DFT results

Task: estimate the PBE+D3(BJ) result for Nb2Mo2SSe7 [P3m1] (+1% biaxial strain in the (0001) plane).
Answer: unit-cell parameter a 3.369 angstrom, cell parameter along the c axis 24.95 angstrom, D_calc 6.518 g/cm^3, mean nearest-neighbour distance 2.546 angstrom, shortest Mo–X distance (X in the first shell) 2.545 angstrom and longest center-to-vertex distance in the Mo coordination polyhedron 2.546 angstrom

Q: What does GGA-PBE give for Cs6Ba3FeSb4 [P6_3/mmc]?
A: The unit-cell parameter a is 11.15 angstrom and the cell parameter along the c axis is 11.66 angstrom.

Task: estimate the GGA-PBE result for PdNiGeSi [P2_1/m] (+3% biaxial strain in the (001) plane).
Answer: unit-cell parameter a 5.652 angstrom, cell parameter along the b axis 3.553 angstrom, cell parameter along the c axis 5.903 angstrom, D_calc 7.447 g/cm^3, mean nearest-neighbour distance 2.402 angstrom and shortest Pd–X distance (X in the first shell) 2.474 angstrom

Q: What does PBE+D3(BJ) give for TaMoS4 [Pm]?
A: The unit-cell parameter a is 5.614 angstrom, the cell parameter along the b axis is 3.234 angstrom, the cell parameter along the c axis is 6.164 angstrom, the D_calc is 6.314 g/cm^3, the mean nearest-neighbour distance is 2.421 angstrom and the conventional unit-cell parameter β is 107.8 deg.

Task: estimate the r²SCAN result for ThRh2 [P6_3/mmc] (at 6 GPa).
Answer: unit-cell parameter a 4.655 angstrom, cell parameter along the c axis 5.840 angstrom, D_calc 13.27 g/cm^3, mean nearest-neighbour distance 2.765 angstrom, shortest Rh–X distance (X in the first shell) 2.688 angstrom and longest center-to-vertex distance in the Rh coordination polyhedron 3.059 angstrom
Measurements on ThRh2 (Ni2In type, P63/mmc) at ambient pressure find a = 4.629, c = 5.849 Å.

Task: estimate the PBE+D3(BJ) result for Sb2S3 [R-3m] (+2.4% biaxial strain in the (0001) plane).
Answer: unit-cell parameter a 3.972 angstrom, cell parameter along the c axis 26.49 angstrom, D_calc 4.676 g/cm^3, mean nearest-neighbour distance 2.726 angstrom, shortest Sb–X distance (X in the first shell) 2.685 angstrom and longest center-to-vertex distance in the Sb coordination polyhedron 2.888 angstrom
In the lab, unstrained Sb2S3 (Pnma) shows a density of 4.562 g/cm³.

Q: What does GGA-PBE give for Pb3Sn2Se2Te3 [I4mm] (+1.5% uniaxial strain along [110])?
A: The unit-cell parameter a is 4.539 angstrom, the cell parameter along the c axis is 32.08 angstrom, the D_calc is 7.034 g/cm^3, the mean nearest-neighbour distance is 3.037 angstrom, the shortest Sn–X distance (X in the first shell) is 3.042 angstrom and the longest center-to-vertex distance in the Sn coordination polyhedron is 3.356 angstrom.

Task: estimate the GGA-PBE result for LaY5O9 [Cm] (+1.6% biaxial strain in the (001) plane).
Answer: unit-cell parameter a 14.35 angstrom, cell parameter along the b axis 3.609 angstrom, cell parameter along the c axis 8.681 angstrom, D_calc 5.457 g/cm^3, mean nearest-neighbour distance 2.283 angstrom and shortest La–X distance (X in the first shell) 2.328 angstrom

Task: estimate the GGA-PBE result for Al12As9SbP2 [Pm] (-1.2% biaxial strain in the (010) plane).
Answer: unit-cell parameter a 6.930 angstrom, cell parameter along the b axis 8.172 angstrom, cell parameter along the c axis 9.803 angstrom, D_calc 3.535 g/cm^3, mean nearest-neighbour distance 2.437 angstrom and shortest P–X distance (X in the first shell) 2.381 angstrom

Q: What does GGA-PBEsol give for Zn2SiGeN4 [Pc] (-2% biaxial strain in the (001) plane)?
A: The unit-cell parameter a is 5.007 angstrom, the cell parameter along the b axis is 5.235 angstrom, the cell parameter along the c axis is 8.134 angstrom, the D_calc is 5.672 g/cm^3, the mean nearest-neighbour distance is 1.820 angstrom and the shortest Zn–X distance (X in the first shell) is 2.004 angstrom.

Q: What does GGA-PBEsol give for MnGa2GeO6 [P-6m2]?
A: The unit-cell parameter a is 3.209 angstrom, the cell parameter along the c axis is 12.11 angstrom, the D_calc is 5.580 g/cm^3 and the mean nearest-neighbour distance is 1.927 angstrom.

Task: estimate the GGA-PBEsol result for NiAg3In8 [C2] (-0.5% uniaxial strain along [001]).
Answer: unit-cell parameter a 8.739 angstrom, cell parameter along the b axis 6.757 angstrom, cell parameter along the c axis 8.628 angstrom, D_calc 8.677 g/cm^3, mean nearest-neighbour distance 2.779 angstrom and shortest In–X distance (X in the first shell) 2.724 angstrom

Q: What does rev-vdW-DF2 give for WTiMo2Te8 [Cm] (+1% biaxial strain in the (100) plane)?
A: The unit-cell parameter a is 28.11 angstrom, the cell parameter along the b axis is 3.605 angstrom, the cell parameter along the c axis is 6.277 angstrom, the D_calc is 7.736 g/cm^3, the mean nearest-neighbour distance is 2.744 angstrom and the shortest W–X distance (X in the first shell) is 2.747 angstrom.

Q: What does GGA-PBE give for CoAuSi2 [Pmn2_1] (-3.6% uniaxial strain along [100])?
A: The unit-cell parameter a is 3.384 angstrom, the cell parameter along the b axis is 5.581 angstrom, the cell parameter along the c axis is 6.013 angstrom, the D_calc is 9.125 g/cm^3, the mean nearest-neighbour distance is 2.352 angstrom and the shortest Si–X distance (X in the first shell) is 2.305 angstrom.

Task: estimate the r²SCAN+rVV10 result for iron diiodide [P-3m1] (+2% uniaxial strain along [11-20]).
Answer: unit-cell parameter a 4.006 angstrom, cell parameter along the c axis 6.699 angstrom, D_calc 5.455 g/cm^3, mean nearest-neighbour distance 2.803 angstrom, shortest I–X distance (X in the first shell) 2.803 angstrom and longest center-to-vertex distance in the I coordination polyhedron 2.835 angstrom
In experiments on unstrained FeI2 (CdI2 type, P-3m1), a = 4.04, c = 6.75 Å. In experiments on unstrained FeI2 (hexagonal, P-3m1), the density is 5315 kg/m³ (298 K).

Task: estimate the GGA-PBEsol result for MnNiB2P2 [Pm].
Answer: unit-cell parameter a 4.489 angstrom, cell parameter along the b axis 3.007 angstrom, cell parameter along the c axis 4.971 angstrom, D_calc 5.160 g/cm^3, mean nearest-neighbour distance 2.007 angstrom and conventional unit-cell parameter β 109.0 deg

Task: estimate the GGA-PBE result for GaAlP2 [Cm] (-0.75% uniaxial strain along [010]).
Answer: unit-cell parameter a 25.56 angstrom, cell parameter along the b axis 3.868 angstrom, cell parameter along the c axis 6.754 angstrom, D_calc 3.170 g/cm^3, mean nearest-neighbour distance 2.378 angstrom and shortest Al–X distance (X in the first shell) 2.375 angstrom

Q: What does GGA-PBEsol give for Pb3C2Ge [P3m1] (+1.5% uniaxial strain along [0001])?
A: The unit-cell parameter a is 3.890 angstrom, the cell parameter along the c axis is 10.26 angstrom, the D_calc is 8.875 g/cm^3, the mean nearest-neighbour distance is 2.367 angstrom, the shortest Ge–X distance (X in the first shell) is 2.665 angstrom and the longest center-to-vertex distance in the Ge coordination polyhedron is 2.809 angstrom.

Q: What does GGA-PBEsol give for titanium(III) nitride?
A: The unit-cell parameter a is 4.205 angstrom, the D_calc is 5.529 g/cm^3 and the mean nearest-neighbour distance is 2.102 angstrom.
As measured, it has a = 4.225 Å (NaCl type (B1)) and a density of 5.4 g/cm³ (cubic (fcc)).

Q: What does PBE+D3(BJ) give for Cd2Hg2Cl3I5 [Pmm2]?
A: The unit-cell parameter a is 4.309 angstrom, the cell parameter along the b axis is 4.388 angstrom, the cell parameter along the c axis is 22.40 angstrom, the D_calc is 5.359 g/cm^3, the mean nearest-neighbour distance is 2.702 angstrom and the shortest Cd–X distance (X in the first shell) is 2.519 angstrom.

Task: estimate the r²SCAN result for CuScF4 [R-3m].
Answer: unit-cell parameter a 3.690 angstrom, cell parameter along the c axis 17.84 angstrom, D_calc 4.370 g/cm^3 and mean nearest-neighbour distance 2.128 angstrom

Q: What does GGA-PBEsol give for Co3Cu3Sn2 [R3m]?
A: The unit-cell parameter a is 4.173 angstrom, the cell parameter along the c axis is 20.77 angstrom, the D_calc is 9.622 g/cm^3 and the mean nearest-neighbour distance is 2.531 angstrom.

Q: What does GGA-PBEsol give for ZrTiCu2 [Cm]?
A: The unit-cell parameter a is 8.800 angstrom, the cell parameter along the b axis is 6.343 angstrom, the cell parameter along the c axis is 7.308 angstrom, the D_calc is 7.217 g/cm^3, the mean nearest-neighbour distance is 2.619 angstrom and the conventional unit-cell parameter β is 115.7 deg.

Q: What does GGA-PBE give for Ni5Zn4Ga [P4/m]?
A: The unit-cell parameter a is 6.622 angstrom, the cell parameter along the c axis is 2.777 angstrom, the D_calc is 8.516 g/cm^3, the mean nearest-neighbour distance is 2.494 angstrom, the shortest Ni–X distance (X in the first shell) is 2.478 angstrom and the longest center-to-vertex distance in the Ni coordination polyhedron is 3.048 angstrom.

Q: What does GGA-PBEsol give for InGa5N6 [Cm] (+1.5% biaxial strain in the (001) plane)?
A: The unit-cell parameter a is 12.13 angstrom, the cell parameter along the b axis is 3.282 angstrom, the cell parameter along the c axis is 7.635 angstrom, the D_calc is 6.206 g/cm^3, the mean nearest-neighbour distance is 1.967 angstrom and the shortest N–X distance (X in the first shell) is 1.934 angstrom.

Q: What does r²SCAN+D3(BJ) give for In2SeS [P-6m2] (+1% biaxial strain in the (0001) plane)?
A: The unit-cell parameter a is 3.985 angstrom, the cell parameter along the c axis is 16.52 angstrom, the D_calc is 4.979 g/cm^3, the mean nearest-neighbour distance is 2.592 angstrom, the shortest Se–X distance (X in the first shell) is 2.634 angstrom and the longest center-to-vertex distance in the Se coordination polyhedron is 2.635 angstrom.

Q: What does GGA-PBEsol give for KNaNiF4 [I4mm] (+2% uniaxial strain along [110])?
A: The unit-cell parameter a is 3.981 angstrom, the cell parameter along the c axis is 12.31 angstrom, the D_calc is 3.352 g/cm^3, the mean nearest-neighbour distance is 2.104 angstrom, the shortest Na–X distance (X in the first shell) is 2.388 angstrom and the longest center-to-vertex distance in the Na coordination polyhedron is 2.864 angstrom.

Task: estimate the r²SCAN result for an isolated sheet of W2SSe3 (-0.8% uniaxial strain in its plane, at right angles to a shortest lattice vector).
Answer: unit-cell parameter a 3.288 angstrom, cell parameter along the b axis 5.635 angstrom, mean nearest-neighbour distance 2.468 angstrom, vertical distance between the top and bottom atoms 3.386 angstrom, shortest Se–X distance (X in the first shell) 2.524 angstrom and longest center-to-vertex distance in the Se coordination polyhedron 2.538 angstrom

Q: What does GGA-PBE give for CsLuMn2O6 [P-6m2] (at 6 GPa)?
A: The unit-cell parameter a is 5.456 angstrom, the cell parameter along the c axis is 4.775 angstrom, the D_calc is 6.931 g/cm^3, the mean nearest-neighbour distance is 2.066 angstrom, the shortest O–X distance (X in the first shell) is 1.893 angstrom and the longest center-to-vertex distance in the O coordination polyhedron is 1.913 angstrom.

Task: estimate the GGA-PBE result for Sn2CTe6 [C222] (at 1 GPa).
Answer: unit-cell parameter a 6.878 angstrom, cell parameter along the b axis 14.30 angstrom, cell parameter along the c axis 7.767 angstrom, D_calc 4.412 g/cm^3, mean nearest-neighbour distance 2.479 angstrom and shortest Te–X distance (X in the first shell) 2.209 angstrom

Q: What does GGA-PBEsol give for Ba2SrTi3O9 [Cmmm] (+3% biaxial strain in the (001) plane)?
A: The unit-cell parameter a is 5.759 angstrom, the cell parameter along the b axis is 17.25 angstrom, the cell parameter along the c axis is 3.877 angstrom, the D_calc is 5.602 g/cm^3, the mean nearest-neighbour distance is 2.147 angstrom and the shortest O–X distance (X in the first shell) is 1.939 angstrom.

Q: What does r²SCAN+D3(BJ) give for W2SSeTe2 [P3m1] (+3% biaxial strain in the (0001) plane)?
A: The unit-cell parameter a is 3.480 angstrom, the cell parameter along the c axis is 13.30 angstrom, the D_calc is 8.739 g/cm^3, the mean nearest-neighbour distance is 2.583 angstrom, the shortest Te–X distance (X in the first shell) is 2.718 angstrom and the longest center-to-vertex distance in the Te coordination polyhedron is 2.726 angstrom.